{"compound": "indium gallium zinc oxide", "space_group": "P2/m", "system": "V_{In} defect, Ga and Zn ordered in rows, charge 0, spin 1/2, on the In site with 6 O at a mean 2.19 Å, about C1 symmetry, nucleus: O with 2 Ga at 1.87 to 1.91 Å and 1 Zn at 2.00 Å, 2.76 Å from the atom with the most spin", "method": "r2SCAN on HSE06 geometries", "remark": "the state is in doubt", "¹⁷O NQCC [MHz]": 4.97, "spin density integrated over the atom's Voronoi cell [electrons]": 0.021}
{"compound": "alpha-quartz SiO2", "space_group": "P3221", "system": "C on Si's site next to a vacancy of O, charge -1, spin 1/2, about C1 symmetry, nucleus: O with 1 C at 1.35 Å and 1 Si at 1.69 Å, 1.35 Å from the atom with the most spin", "method": "r2SCAN on HSE06 geometries", "¹⁷O NQCC [MHz]": -9.03, "spin density integrated over the atom's Voronoi cell [electrons]": 0.094}
{"compound": "monoclinic zirconium(IV) oxide", "space_group": "P2_1/c", "system": "H_{i}–N_{O} pair, charge +1, spin 1/2, on the O site with 3 Zr at a mean 2.09 Å, about C1 symmetry, nucleus: O with 3 Zr at 2.05 to 2.20 Å, 2.64 Å from the atom with the most spin", "method": "HSE06 hybrid DFT", "remark": "this charge is never the stable one; the sign means little, as η is near 1", "¹⁷O NQCC [MHz]": -1.32, "electric field gradient asymmetry parameter": 0.99}
{"compound": "zinc monoxide", "system": "V_{Zn}–Mg_{Zn} pair, charge +1, spin 3/2, about Cs symmetry, nucleus: O with 3 Zn at 2.01 to 2.02 Å, 3.63 Å from the atom with the most spin", "method": "r2SCAN on HSE06 geometries", "¹⁷O NQCC [MHz]": -6.98, "spin density integrated over the atom's Voronoi cell [electrons]": 0.580}
{"compound": "monoclinic hafnium(IV) oxide", "space_group": "P2_1/c", "system": "O_{i}–Si_{Hf} pair, charge -1, spin 1/2, about C1 symmetry, nucleus: O with 1 Si at 1.63 Å and 1 Hf at 2.23 Å, part of the defect, 1.98 Å from the atom with the most spin", "method": "r2SCAN on HSE06 geometries", "remark": "this charge is never the stable one", "¹⁷O NQCC [MHz]": -6.12, "spin density integrated over the atom's Voronoi cell [electrons]": 0.455}
{"compound": "sapphire (aluminum(III) oxide)", "system": "V_{O}–N_{O} pair, charge +2, spin 1/2, about C1 symmetry, nucleus: O with 4 Al at 1.83 to 2.03 Å, 2.78 Å from the atom with the most spin", "method": "r2SCAN on HSE06 geometries", "¹⁷O NQCC [MHz]": 2.13, "spin density integrated over the atom's Voronoi cell [electrons]": 0.033}
{"compound": "HfZrO4", "space_group": "Pc", "system": "C on O's site, polar orthorhombic phase, Hf and Zr in alternate (001) planes, charge -1, spin 1/2, on the O site with 2 Hf and 2 Zr at a mean 2.19 Å, about C1 symmetry, nucleus: O with 2 Hf at 2.08 to 2.11 Å and 1 Zr at 2.14 Å, 4.27 Å from the atom with the most spin", "method": "r2SCAN on HSE06 geometries", "remark": "this charge is never the stable one", "¹⁷O NQCC [MHz]": 1.67, "spin density integrated over the atom's Voronoi cell [electrons]": 0.018}